First-principles data

Mg2TiO4 (P4122, #91), vacancy on the O sublattice (V_O), crystallographic site 8d, x/a = 0.03, y/b = 0.26, z/c = 0.75 by r2SCAN with HSE06 band edges (remark: further charges may be stable) → transition level above valence band (+2/+1) 3.70 eV, transition level below conduction band (+2/+1) 1.53 eV, transition level above valence band (+1/0) 4.06 eV, transition level below conduction band (+1/0) 1.17 eV
IrSiS (P21/c), As on S's site by r2SCAN with HSE06 band edges (remark: further charges may be stable) → transition level above valence band (0/-1) 0.25 eV, transition level below conduction band (0/-1) 1.56 eV
Ca2TiO4 (Pnma, #62), vanadium-for-Ti substitution by hybrid DFT (HSE06) → transition level above valence band (+1/0) 3.40 eV, transition level below conduction band (+1/0) 2.43 eV, transition level above valence band (0/-1) 4.62 eV, transition level below conduction band (0/-1) 1.22 eV
Sr2TiO(PO4)2 (Cc, #9), O self-interstitial (O_i) by hybrid DFT (HSE06) → transition level above valence band (+2/+1) 1.09 eV, transition level below conduction band (+2/+1) 3.44 eV, transition level above valence band (+1/0) 1.57 eV, transition level below conduction band (+1/0) 2.97 eV, transition level above valence band (0/-2) 2.99 eV, transition level below conduction band (0/-2) 1.55 eV
Ag2VO2(AsO4) (P-1, #2), Gd-for-Ag substitution (Gd_Ag), on the 2i (0.11, 0.39, 0.21) site by hybrid DFT (HSE06) (remark: further charges may be stable; 4f levels left out) → transition level above valence band (+2/+1) 1.31 eV, transition level below conduction band (+2/+1) 1.60 eV
Sr2O(CN2) (R-3m), Sr vacancy by r2SCAN with HSE06 band edges → transition level above valence band (-1/-2) 1.68 eV, transition level below conduction band (-1/-2) 3.23 eV
ordered ZnSe0.25S0.75 (P-43m, #215), Sm-for-Zn substitution (Sm_Zn) by hybrid DFT (HSE06) (remark: 4f levels left out) → transition level above valence band (+1/0) 3.03 eV, transition level below conduction band (+1/0) 0.03 eV
takedaite (Ca3(BO3)2), Si-for-B substitution (Si_B) by hybrid DFT (HSE06) → transition level above valence band (+1/0) 3.57 eV, transition level below conduction band (+1/0) 3.18 eV, transition level above valence band (0/-1) 3.73 eV, transition level below conduction band (0/-1) 3.02 eV
pyrite-type CdS2 (Pa-3, #205), Br-for-S substitution (Br_S) by hybrid DFT (HSE06) → transition level above valence band (+1/0) 0.29 eV, transition level below conduction band (+1/0) 1.91 eV, transition level above valence band (0/-1) 0.57 eV, transition level below conduction band (0/-1) 1.63 eV
Ca2Hf7O16 (R-3, #148), vanadium-for-Hf substitution, 3a site at (0, 0, 0) by r2SCAN with HSE06 band edges (remark: further charges may be stable) → transition level above valence band (-2/-3) 5.37 eV, transition level below conduction band (-2/-3) 0.60 eV
BaSi2O2N2 (Pbcn, #60), P-for-Si substitution (P_Si) by r2SCAN with HSE06 band edges → transition level above valence band (+1/0) 4.40 eV, transition level below conduction band (+1/0) 0.03 eV
CaF2 (Fm-3m), La on Ca's site next to Na on Ca's site by DFT (r2SCAN) → transition level above valence band (+1/0) -0.09 eV, transition level above valence band (0/-1) 7.86 eV
low quartz (SiO2), Na–Al defect pair (Na_i–Al_Si) by hybrid DFT (HSE06) → transition level above valence band (+1/0) 0.45 eV, transition level below conduction band (+1/0) 7.33 eV
SrMgP3O2N5 (P21/c, #14), vacancy on the N sublattice (V_N), 4e site (0.32, 0.02, 0.7) by hybrid DFT (HSE06) (remark: further charges may be stable) → transition level above valence band (+1/-1) 3.01 eV, transition level below conduction band (+1/-1) 2.60 eV
Zr(PO4)F (C2/c, #15), interstitial H (H_i) by hybrid DFT (HSE06) → transition level above valence band (+1/-1) 4.40 eV, transition level below conduction band (+1/-1) 1.73 eV
TlCuThSe3 (Cmcm, #63), Mg-for-Cu substitution (Mg_Cu) by DD-RSH-CAM (remark: further charges may be stable) → transition level above valence band (+1/0) 2.30 eV, transition level below conduction band (+1/0) 0.04 eV